First-principles data

Formula	Symmetry	System	Method	Remark	Result
Fe5B6	Cmmm	(001) surface, ending in half a plane of Fe2B4 over Fe3B2	r2SCAN	-	Δz of surface Fe (positive away from the slab center) -0.17 Å
Cl₃Gd₂N (110) surface	Pbcn	half a plane of Cl termination above Cl, pattern: 1 of 2 that end so, from the bulk band edges	HSE06	-	CBM depth below vacuum 2.21 eV
Ag₂Se₄SiZn	I4̄	-	r²SCAN with HSE06 band edges	-	p-type pinning energy E_pin(p) − E_VBM 0.22 eV; n-type Fermi-level limit below the conduction band edge 0.75 eV
CrN₂ (0001) surface	P6₃/mmc	N termination above Cr	r2SCAN	-	vacuum work function 6.90 eV
BeSnP2	I-42d	interstitial P	r²SCAN with HSE06 band edges	-	zero-phonon energy for hole capture at a centre of charge -1 0.99 eV; Franck–Condon relaxation energy on hole trapping by the -1 charge state 0.23 eV; average phonon energy ⟨ħω⟩ for hole trapping at a defect of charge -1 36 meV; lower limit of the Huang-Rhys parameter for hole capture at q = -1 6.5; classical NMP hole-capture barrier (initial charge state -1) 0.63 eV; PL band maximum ħω_max for radiative capture of a VBM hole in charge state -1 0.76 eV
CuScSb2S5	Cmc21	interstitial H, in the growth that favours it most	r²SCAN+rVV10 with HSE06 band edges	-	formation energy with the Fermi level at midgap 1.27 eV
GaSb	-	substitutional Si impurity at the Ga site (SiGa), in the growth limit that most favours this defect	r²SCAN+rVV10 with HSE06 band edges	further charges may be stable	E_f(q = +1, EF = E_VBM) 0.40 eV; E_f(q = 0, EF = E_VBM) 1.27 eV; E_f(q = -1, EF = E_VBM) 2.46 eV
BiOSe (101) surface	I4/mmm	Bi termination above O	r2SCAN	-	isotropic part of the surface stress tensor (positive for tension) 1.3 N/m
D1a MoNi₄ (121) surface	-	MoNi₄ termination above MoNi₄	r2SCAN	-	surface energy σ 2.50 J/m²
C₁₇H₁₇O₅P	P2₁	excess electron self-trapped as a small polaron	r²SCAN+rVV10	-	self-trapping energy 0.28 eV; level depth from the CBM (E_CBM − E) 0.61 eV; lattice deformation energy 0.33 eV; migration barrier 0.05 eV
BiMg₅Y₆ (001) surface	Immm	Y₂Mg termination above Mg	r2SCAN	-	vacuum work function 3.63 eV
Cl₆DyNa₃	P2₁/c	Cl self-interstitial (Clᵢ)	r²SCAN+rVV10 with HSE06 band edges	further charges may be stable	ZPL energy for electron capture by the 0 charge state 5.10 eV; E_rel (e⁻ capture at q = 0) 2.14 eV; emission maximum assuming radiative electron capture by a center of charge 0 2.95 eV; emission linewidth at 300 K for electron capture by the 0 charge state 0.81 eV
Ge2MoF8	P-1	-	r²SCAN+U+rVV10	-	volume per atom 14.2 Å³ per atom
S₄Sc₂Zn	Fd3̄m	Zn-site vacancy (VZn), in the growth limit that most favours this defect	r²SCAN with HSE06 band edges	-	formation energy with the Fermi level at midgap 1.49 eV
HfTiN	Cmmm	(010) surface, ending in half a plane of Hf over Hf	r2SCAN	-	vacuum work function 3.82 eV
SrAlO(BO3)	Pccn	neutral O vacancy, site 8e at 0.03 0.54 0.72, O-rich	r2SCAN	-	formation enthalpy 6.24 eV
As₄Se₈Si	F4̄3m	substitutional Sn impurity at the As site (SnAs)	r²SCAN+rVV10 with HSE06 band edges	-	number of unpaired electrons (q = +1) 0.00; number of unpaired electrons (q = 0) 1; number of unpaired electrons (q = -1) 0.00
double perovskite Ba2MgWO6	Fm-3m	Nb on W's site	r²SCAN with HSE06 band edges	further charges may be stable	emission linewidth at 300 K for electron capture by the 0 charge state 0.60 eV
BaSrNi4Ge2	P-6m2	(0001) surface, ending in half a plane of Ba over Ni	r2SCAN	-	vacuum work function 1.96 eV
Ti₀.₅Ta₁.₅GaC	P6₃/mmc	statistically disordered mixed crystal	r2SCAN	-	volume per atom 14.0 Å³ per atom
Li4Ga3Si3O12Br	P-43n	(110) surface, ending in half a plane of Li2Br over O	r2SCAN	-	Δz of surface Br (positive away from the slab center) -0.05 Å
Cr(BF4)2	C2/c	(11-1) surface, ending in F over B	r²SCAN+U	-	surface energy σ 0.10 J/m²
Cu₂HgO₄	I4₁/a	substitutional La impurity at the Hg site (LaHg), equilibrated with the crystal's decomposition phases	r²SCAN with HSE06 band edges	further charges may be stable	E_f(q = +1, EF = E_VBM) -1.54 eV
O₅Sr₂W (001) surface	Pnma	Sr termination above O, from the bulk band edges	r2SCAN	-	CBM depth below vacuum 1.01 eV